DFT results

At the DD-PBE0 on HSE06 geometries level, the H<sub>i</sub>-P<sub>Si</sub> associate in β-trisilicon tetranitride (charge -1, spin 1/2, about C1 symmetry, nucleus: Si with 4 N at 1.72 to 1.74 Å, 2.59 Å from the atom with the most spin) (remark: this charge is never the stable one) shows an atomic spin population (Voronoi partitioning) of 0.036 electrons. At the PBEsol on HSE06 geometries level, C on Si's site next to interstitial Cr in diamond cubic Si (space group Fd-3m) (charge 0, spin 2, about Cs symmetry, nucleus: Si with 1 C at 1.91 Å and 3 Si at 2.37 to 2.42 Å, 3.8 Å from the atom with the most spin) shows an atomic spin population (Voronoi partitioning) of 0.029 electrons.